| Crystal | Space group | System | experiment | Theory | Remark | Enthalpy of formation [eV atom⁻¹] |
|---|---|---|---|---|---|---|
| rhombohedral Ge1 N8 Si4 Zr1 | #160 | - | - | PET-OMAD-S (machine-learned potential) | - | -0.89 |
| tetragonal Hf2 Mo1 N4 Ti1 | #99 | - | - | PET-OMAD-S (machine-learned potential) | - | -1.52 |
| Pb2CGe | R3m | - | - | GGA-PBEsol | - | 0.43 |
| SrCaTa2O6 | P4/mmm | - | - | GGA-PBE | - | -2.82 |
| tetragonal Ca1 O3 Zr1 | #99 | - | Ca1 O3 Zr1 (perovskite, Pnma): formation enthalpy = -1766.9 kJ/mol (298.15 K) | MACE-MPA-0 (machine-learned potential) | doubtful: it relaxed to a cell whose proportions differ from the given one's by over 8% | -3.30 |
| Ge3SSeTe | P3m1 | - | - | PET-OMat-S (machine-learned potential) | - | -0.16 |
| trigonal ordered Cd0.5Zn0.5O | #156 | - | - | r²SCAN | doubtful: it includes the strain energy of another functional's geometry | -1.36 |
| monoclinic Al1 Ga1 In2 Sb4 | #8 | - | - | r²SCAN | - | -0.24 |
| hexagonal N8 Si3 Zr3 | #174 | - | - | GGA-PBEsol | - | -1.17 |
| MoWN2 | P3m1 | - | - | GGA-PBE | - | -0.29 |
| Fe2GeSi | P-6m2 | - | - | GGA-PBEsol | - | -0.32 |
| tetragonal Al1 Mo1 N2 | #123 | - | - | PET-OMAD-S (machine-learned potential) | - | -0.63 |
| orthorhombic C4 Ta2 Ti1 V1 | #47 | - | - | rVV10 | doubtful: it includes the strain energy of another functional's geometry | -0.59 |
| orthorhombic ordered Sn0.5Ge0.5O | #74 | - | - | r2SCAN+rVV10 | - | -1.31 |
| trigonal Ca1 La2 Sc1 | #164 | - | - | GGA-PBE | - | 0.09 |
| Bi2PbSnO6 | Pmm2 | - | - | MACE-MPA-0 (machine-learned potential) | - | -1.32 |
| rhombohedral Nb1 Se4 Ti1 | #166 | - | - | LDA | doubtful: it includes the strain energy of another functional's geometry | -0.65 |
| tetragonal Cu4 Rb1 Te3 | #123 | - | - | GGA-PBEsol | - | -0.23 |
| fluorite-type RuO2 | - | - | RuO2 (tetragonal, P42/mnm): formation enthalpy = -305 kJ/mol (298 K) | GGA-PBEsol | - | -0.94 |
| triclinic La2 Mn1 O6 Si1 | #2 | - | - | r²SCAN | not the ground state; doubtful: it includes the strain energy of another functional's geometry | -3.18 |
| CrSi | P63/mmc | spins ferromagnetic | CrSi (P213): formation enthalpy = -15 kcal/mol (298 K) | GGA-PBE | - | 0.46 |
| CaCo2Se4 | Fd-3m | - | - | r²SCAN | - | -0.65 |
| orthorhombic K1 Lu1 O6 Sn2 | #38 | - | - | SCAN | doubtful: it includes the strain energy of another functional's geometry | -2.28 |
| tetragonal ordered AlP0.5Sb0.5 | #115 | - | - | r²SCAN | doubtful: it includes the strain energy of another functional's geometry | -0.42 |
| Hf3Zr5N8 | P-6m2 | P-6m2 order with 12% unlike pairs | - | GGA-PBEsol | doubtful: it includes the strain energy of another functional's geometry | -2.13 |
| rhombohedral Br3 Cd2 Cl3 Cs2 | #166 | - | - | LDA | - | -1.60 |
| CaSrRu2O6 | Imm2 | - | - | SevenNet-0 (machine-learned potential) | - | -1.80 |
| WC-type MoN | #187 | - | MoN (phase not stated): formation enthalpy = -70 kJ/mol | GGA-PBEsol | - | -0.55 |
| CuPt-ordered InGaP2 | R3m | - | - | r²SCAN | doubtful: it includes the strain energy of another functional's geometry | -0.40 |
| Li2BrI | R3m | - | - | PET-OMat-S (machine-learned potential) | - | -1.50 |
| orthorhombic Sb1 Sc1 Se1 Te2 | #44 | - | - | GGA-PBE | doubtful: it includes the strain energy of another functional's geometry | -0.49 |
| Al1 Ga1 Mn1 Se4 | - | 2D sheet | - | GGA-PBEsol | doubtful: it includes the strain energy of another functional's geometry | -0.45 |